WC run on Ti2NbZr3Ge4 in Amm2 (remark: doubtful: it includes the strain energy of another functional's geometry) finished: formation energy = -0.77 eV per atom